rhombohedral Cs4EuMg3F12 (R-3m) | PBE+U | magnetic moment 0.35 μB per atom
rhombohedral KLiO8I2 (R-3m), at 7.5 GPa | PBEsol | lattice parameter along the a axis 5.450 Å | cell parameter along the c axis 18.42 Å | ρ_calc 4.499 g/cc | avg. NN distance r_NN 1.871 Å | smallest first-neighbour distance of lithium 2.219 Å | longest center-to-vertex distance in the Li coordination polyhedron 2.219 Å
GePb2C2Sn (P3m1) | PET-OMat-S (machine-learned potential) (remark: doubtful: it includes the strain energy of another functional's geometry) | E_f 1.02 eV per atom
hexagonal HfTaFe4 (P63mc) | PBEsol | computed electronic band gap 0.00 eV
orthorhombic InAl2Sb2As (Imm2) | PET-OMAD-S (machine-learned potential) (remark: without LO-TO splitting) | highest-frequency Γ mode without LO–TO splitting 332 1/cm
orthorhombic HfSi2O6 (C222), +2% uniaxial strain along [010] | HSE06@PBE | computed electronic band gap 6.59 eV
trigonal W2ReO9 (P-3m1) | PET-OMAD-S (machine-learned potential) (remark: without LO-TO splitting) | highest-frequency Γ mode without LO–TO splitting 1003 1/cm
rhombohedral BiGaO3 (R3c) | PBEsol | computed lowest direct band-gap energy E_dir 3.263 eV
monoclinic Sc2AlGaN4 (Cm) | PBEsol | conduction-band effective mass 0.39 m_0
tetragonal CoNiAl2 (P4/mmm), at 8 GPa | MEAM (force field) (remark: doubtful: it relaxed to a cell whose proportions differ from the given one's by over 8%; without LO-TO splitting) | highest-frequency Γ mode without LO–TO splitting 469 1/cm
ZrTiTe4, two-dimensional crystal, -1.2% biaxial strain in its plane | r²SCAN+D3(BJ)-ATM (remark: without LO-TO splitting) | highest-frequency Γ mode without LO–TO splitting 259 1/cm
cubic HgFe2S4 (Fd-3m) | r2SCAN (remark: doubtful: it includes the strain energy of another functional's geometry) | E_f -0.26 eV per atom
PtCoO2 (R-3m) | PBEsol (remark: doubtful) | DOS within ~0.2 eV of E_F 0.166 states/eV per atom | mean carrier speed at the Fermi energy 6.384 10⁵ m/s
orthorhombic SnSiO4 (Cmmm) | r2SCAN | computed electronic band gap 2.48 eV
trigonal Al2InGa3As6 (P31m) | PBE+D3(BJ) | conduction-band effective mass 0.05 m_0
monoclinic Hg2SSe (Cm) | r2SCAN | ρ_calc 7.618 g/cc | avg. NN distance r_NN 2.601 Å | lattice parameter along the a axis 15.86 Å | lattice parameter b 4.288 Å | cell parameter along the c axis 10.22 Å | interaxial angle β in the conventional cell 105.5 degrees